Calculated properties

* gaseous SnCpCl3⁺, doublet, cation of: trichloro(cyclopentadienyl)tin: ωB97X-D3(BJ) zero-point energy 2.368 eV
* Hf-Ni-Sn compound Hf2Ni2Sn [P4/mbm, No. 127], at the r2SCAN equilibrium geometry: r²SCAN+SOC + Boltzmann transport with a constant mean free path (remark: the same calculation in r2SCAN missed its lab check; so anisotropic that a polycrystal's value can lie far from the mean) apparent carrier concentration from the magnitude of the mean Hall coefficient at 295 K 1.70 ×10²² cm⁻³, Hall mobility per nm of mean free path at 295 K 2.13 cm² V⁻¹ s⁻¹
* alpha-quartz SiO2 [P3221, No. 154], Be-on-Si substitution, charge-state-specific ground-state geometry: DD-r²SCAN (remark: the spin is unsure; depends on the cell's size; not checked against measurements) relaxation volume in charge state 0 9.6 Å3, biaxial strain coefficient of the formation energy, (001) plane, tensile strain positive, charge state q = 0 -91 meV/%, strain derivative of the defect formation energy for uniaxial stress along [100] (tensile strain positive), charge state 0, minimum over defect orientations -67 meV/%, maximum ∂E_form/∂ε over orientations, uniaxial tension along [100] with lateral relaxation, charge state 0 11 meV/%
* loss of one H atom from adsorbed COOH to the surface, forming CO2* and H*, on Si-terminated NbSi2(10-12): harmonic transition-state theory on rev-vdW-DF2 (remark: this method missed its lab check on barriers) decadic logarithm of the forward rate coefficient in s⁻¹ at 200 °C 6.6, decadic logarithm of the forward rate coefficient in s⁻¹ at 300 °C 7.7, decadic logarithm of the forward rate coefficient in s⁻¹ at 400 °C 8.5
* aqueous conversion of [In(C2H6O2)(H2O)5]³⁺ (octahedral, singlet, ligand bound by 1 alcohol OH, protonated at alcohol O and coordinated alcohol O) to [In(C2H6O2)(H2O)7]³⁺ (square antiprismatic, singlet, ligand bound by 1 alcohol OH, protonated at alcohol O and coordinated alcohol O), balanced by liquid water; ligand, in any protonation state: ethylene glycol: LC-ωPBE-D3(BJ)/SMD//B3LYP-D4 with no outer waters (remark: not checked against measurements) standard Gibbs free energy change at 25 °C 40.8 kJ/mol
* bare Ru(0001) slab, tetrakis(tert-butoxo)hafnium adsorbed on a full inhibitor layer of 3-hexyne (bound by hexyne → C6H9* + ½ H2; 3.2 per nm²), less one molecule per cell,, 1.57 nm² surface unit cell: r²SCAN+rVV10 shortest Hf–H distance between the molecule and an inhibitor (Hf in the molecule, H in the inhibitor) 3.07 Å, height of the precursor Hf atom above the topmost heavy atom of the undisturbed layer 3.7 Å, net Bader charge of the adsorbed molecule 0.01 e
* SiCl2CH2CHCH2* → CH2CHCH2* + SiCl2* on Ni-terminated δ-Ni2Si(100) (lattice parameters b < a < c): rev-vdW-DF2 (remark: this method missed its lab check) E_TS − E_IS, with the adsorbed reactant as initial state 0.93 eV
* the gas-phase reaction HI → H + I: RPBE//PBE0-D3(BJ) (remark: not checked against measurements) ΔH_r(T = 298 K) 278.6 kJ/mol
* gaseous TiCl4(AsH3), name: (arsine)tetrachlorotitanium: ωB97M-V without VV10//ωB97X-D3(BJ) μ 3.86 D
* gaseous N,N'-di-tert-butylacetamidine (HtBu-amd), C atom (bonded to 2 N and C), isolated molecule: RPBE ΔSCF on r²SCAN+rVV10 geometries C 1s binding energy (referenced to the vacuum level, calibrated to one measured line) 291.65 eV, shift in C 1s core ionisation energy relative to carbon attached to 4 H in CH4 gas 0.81 eV
* zb-GaN:Mg,Si with Mg on 25% and Si on 25% of cation sites, zero external stress, random alloy modelled by one Ga24Mg12Si12N48 SQS: HSE06 on r²SCAN+rVV10 geometries (remark: not checked against measurements) total energy difference with respect to the wurtzite phase 31.4 meV per formula unit
* 4H-SiC, Al at an interstitial site, 4H phase, 1 × 10^20 cm^-3 of defects with charge +3, ignoring phonon scattering by free carriers: r²SCAN + T-matrix and Boltzmann transport (remark: this method missed its lab check on dopants that give free carriers; the defect's scattering is probably a little low) phonon thermal conductivity normal to the c-axis at 300 K 274 W/(m·K), κ_ph(300 K) along c 243 W/(m·K)
* diamond (C), complex formed by H at an interstitial site and a substitutional Si atom, charge state +1: r2SCAN meta-GGA (remark: such values missed their lab check) initial-state C 1s core-level shift (ΔBE) from pristine bulk for one atom in the shell 2.1 Å from the defect center, ranked 2nd of the shell's 3 site classes by decreasing value 1.07 eV, carbon 1s initial-state core-level shift (CLS) in binding energy with respect to the pristine crystal, for the one atom with the highest value among 3 inequivalent types 2.1 Å from the center of the defect 1.32 eV, C 1s E_B(defective) − E_B(pristine) in the initial-state picture for an atom 2.4 Å from the defect centre 1.03 eV, C 1s E_B(defective) − E_B(pristine) in the initial-state picture for an atom 2.7 Å from the defect centre 1.17 eV, C 1s E_B(defective) − E_B(pristine) in the initial-state picture for an atom 2.9 Å from the defect centre -0.61 eV, C 1s E_B(defective) − E_B(pristine) in the initial-state picture for an atom 3.0 Å from the defect centre 1.08 eV
* amorphous HfO2, reaction Hf-O + CH3OH → Hf-OCH3 + H-O of one molecule with one Hf-O bond, at one 2.4 Å bond picked for a low transition state, with the attacked Hf bonded to 6 O, and the leaving O to 4 Hf at angles of 88°, 122° and 132° to the bond, in the product: r²SCAN+rVV10 (remark: a learned potential made the glass; other bonds change too; the attacked bond doesn't fully break) QTAIM charge of the attacked Hf center 2.64 e, Bader effective charge of the departing O atom -1.39 e, Bader charge q of the O from the incoming molecule -1.23 e, transferred-H Bader charge 0.66 e
* ZrO2 (polar orthorhombic Pca2₁) doped with Ga on 12.5% of the cation sublattice and charge-balanced by vacancies on 3.12% of O sites, Zr28Ga4O62 SQS (one configuration), (111) film, in-plane strain +2% biaxial, single domain, long axis labelled 1, polarization axis labelled 3 with its sense taken from the fluorite parent: DFT (PBEsol) (remark: not checked against measurements; the polar phase is strongly distorted) elastic constant C44 55 GPa, elastic constant C55 35 GPa, elastic constant C66 51 GPa
* low-density non-crystalline InGaZnO4 (mass density 5.53 g/cm³), O atom (neighbours Ga at 1.85 Å (which has 4 O), Zn at 1.89 Å (4 O), In at 2.10 Å (5 O)), quenched structure 3, no defects, broadening of 1 eV, energy axis shifted so the ZnO peak matches experiment: r²SCAN with half a core hole (remark: such values missed their lab check; a learned potential made the glass) oxygen K-edge XAS onset (0.25 Mb cross-section threshold) 532.09 eV, O K-edge absorption centroid position in the 528–548 eV window 538.95 eV, energy of the 1st of 2 peaks in the oxygen K-edge X-ray absorption spectrum 535.5 eV, O K-edge photoabsorption peak location (no. 2 of 2) 538.5 eV
* Σ11 (554)/(-1-18)[1-10] asymmetric tilt grain boundary in bcc Ta: r2SCAN meta-GGA (remark: may depend on the cell's size) r_void,max (void center to nearest nucleus) 2.14 Å
* amorphous InGaZn4O7 capped with amorphous Al2O3, O atom (bonded to 2 Al at 1.81 to 1.92 Å and 2 Zn at 1.99 to 2.08 Å; 3.0 Å from the defect's centre; 0.2 Å into the amorphous Al2O3 from the interface) at C on O's site with added H (charge -1; 1.6 Å into the amorphous InGaZn4O7 from the interface) in a stack: r²SCAN ΔSCF on HSE06 geometries (remark: atoms' shifts narrowly missed their lab check; one small model of the interface; a lower structure may be missing; includes this model's interface dipole) O 1s core-level shift with respect to the mean binding energy in the interior of a-InGaZn4O7 without the defect -0.01 eV
* bare (010) surface of NiSi (space group Pnma, b < a and b < c), surface Ni atom (bonded to 4 Si, and to C and Zn of the adsorbate; 0.2 Å above the adsorbate-free surface's top heavy atom) beside reacted ZnEt2 (split into C2H5Zn (on Ni and Si) and C2H5 (on Si)), adsorbed at a surface density of 0.44 × 10¹⁴ per cm²: r²SCAN on r²SCAN+rVV10 geometries (remark: the thin slab distorts; the surface is metastable, as it has a lower form; other products may be lower) Ni Bader charge (ground state) -0.33 e, q_Bader(Ni) with the core hole (hole charge included) 0.03 e
* reaction ZrI3* → ZrI2* + I* on Si-terminated ZrSi2(021) (axes c < a < b): r²SCAN+rVV10//rev-vdW-DF2 (remark: the same calculation in rev-vdW-DF2 missed its lab check) E_TS − E_IS, with the adsorbed reactant as initial state 0.50 eV
* monoclinic ZrO2 [P21/c, No. 14], complex formed by a vacant O site and a F-on-O substitution, charge-state-specific ground-state geometry: DD-r²SCAN (remark: not checked against measurements) algebraically smallest eigenvalue of P_ij, the elastic dipole tensor, in the -1 charge state with E_F at the valence-band edge (positive if the crystal expands) -1.3 eV, intermediate principal component of the defect elastic dipole in charge state -1, Fermi energy at the valence-band maximum, positive for a defect that expands the host 0.9 eV, largest elastic dipole eigenvalue at charge -1, Fermi energy at the valence-band maximum (positive if the lattice expands) 9.0 eV
* bare Mo(110) slab, reaction MoO2Cl2 → MoOCl2* + O* at a full inhibitor layer of 1-hexyne (bound by BuCCH → C6H9* + ½ H2; 5.9 per nm²), less one molecule per cell,, 1.54 nm² surface unit cell: r²SCAN+rVV10 (remark: not checked against measurements; from a constrained structure, not a true saddle; other bonds change too; the top may be a constrained point on the way into the layer) transition-state energy relative to the separated reactants -0.36 eV, ΔE_TS, inhibited minus uninhibited surface, each at its best site 4.80 eV
* one Y atom on suspended single-layer h-BN with a 21.8° tilt GB made of 5-7 rings, B-B bonded, landing site when arriving from above, periodic 96-atom sheet: HSE06+rVV10 on r²SCAN+rVV10 geometries (remark: the cell has a second, opposite boundary) E_HOMO − E_vac (atom side) -3.49 eV, LUMO energy relative to the vacuum level on the atom's side -2.07 eV
* SiH3 adsorption complex on clean Rh(111), coverage 1.01 per nm², reacted: split into SiH (on Rh) and 2 × H (on Rh), 2 Si-H bonds opened: r²SCAN+rVV10 (remark: this method missed its lab check) reactive adsorption energy from the gas (negative if exothermic) -4.91 eV